Computed values

Q: What does DFT (r2SCAN) give for a Cu dopant on a Ru site (site 4 of 10) in MoRu₅Co (P3m1, #156) (with 10% copper)?
A: The electronic DOS in a window of about ±0.4 eV centered on the Fermi energy is 0.944 states/eV per atom, the spin polarization near EF is -4.07 %, the net spin magnetization integrated over the cell is 3.101 μ_B and the largest single-site spin moment (m_max) is 1.770 μ_B.

Q: What does hybrid DFT (HSE06) give for a Mo dopant on a Ti site (site 2 of 4) in Ti₄Cu₃Al (P4mm, #99) (on 1 of 16 sublattice sites)?
A: The electronic DOS in a window of about ±0.4 eV centered on the Fermi energy is 0.393 states/eV per atom.

Q: What does r²SCAN+SOC give for C substituting for N (site 3 of 5) in InGa5N5Sb (P3m1) (1 in 15)?
A: The electronic DOS in a window of about ±0.4 eV centered on the Fermi energy is 0.154 states/eV per atom.

Task: estimate the DFT (r2SCAN) result for a neutral vacant Mo site (site 2 of 2) in TiTaMo₄ (Cmmm, #65) (36-atom supercell).
Answer: electronic DOS in a window of about ±0.4 eV centered on the Fermi energy 0.698 states/eV per atom

Task: estimate the hybrid DFT (HSE06) result for a neutral O interstitial in Zr2Ta3WC6 (P-3m1) (36-atom cell).
Answer: electronic DOS in a window of about ±0.4 eV centered on the Fermi energy 0.232 states/eV per atom

Q: What does DFT (r2SCAN) give for a neutral vacant Ni site in Ca₃Cu₂Ni₂As₄ (P-3m1, #164) (33-atom supercell)?
A: The electronic DOS in a window of about ±0.4 eV centered on the Fermi energy is 0.389 states/eV per atom.

Task: estimate the DFT (r2SCAN) result for a neutral Zr self-interstitial in Zr₅Sn₃N (P6₃/mcm, #193) (36-atom supercell).
Answer: electronic DOS in a window of about ±0.4 eV centered on the Fermi energy 0.493 states/eV per atom

Task: estimate the rVV10 result for Hf2Zr2S5Te3 (Pm).
Answer: electronic DOS in a window of about ±0.4 eV centered on the Fermi energy 0.192 states/eV per atom

Q: What does r²SCAN+rVV10 give for P substituting for N (site 4 of 5) in Al2B5N5As2 (R3m) (20% P)?
A: The electronic DOS in a window of about ±0.4 eV centered on the Fermi energy is 0.087 states/eV per atom.

Q: What does DFT (PBEsol) give for a neutral C interstitial in VNi2Zn (P4/mmm) (32-atom cell)?
A: The electronic DOS in a window of about ±0.4 eV centered on the Fermi energy is 0.678 states/eV per atom.

Q: What does HSEsol give for Ni₂AuSn₂ (P3m1, #156)?
A: The electronic DOS in a window of about ±0.4 eV centered on the Fermi energy is 0.284 states/eV per atom.

Q: What does r²SCAN+SOC give for an As dopant on a Ge site in HfGe (Fm-3m, #225) (on 1 of 16 sublattice sites)?
A: The electronic DOS in a window of about ±0.4 eV centered on the Fermi energy is 0.231 states/eV per atom.